First-principles data

Within r2SCAN molecular dynamics, the recoil ejection of As from the surface of bare GaAs(110) slab (kick 25° from the outward normal at a random open azimuth to the As atom, which has 3 As-Ga bonds to the surface and is outermost, 1.35 nm² cell at 0 K, one trajectory after a recoil of 9.215 eV) is found to have an atomic-sphere magnetic moment of the As at t = 123.11 fs of 1.12 μ_B, an atomic-sphere magnetic moment of the As at t = 159.6 fs of 1.23 μ_B and an atomic-sphere magnetic moment of the As at t = 194.37 fs of 1.26 μ_B.